We ran AM05 on CdCoO2 [P4/mmm] (remark: doubtful: it includes the strain energy of another functional's geometry) and found that its mixing enthalpy with respect to Fm-3m CdO and Fm-3m CoO is 198.1 meV per atom.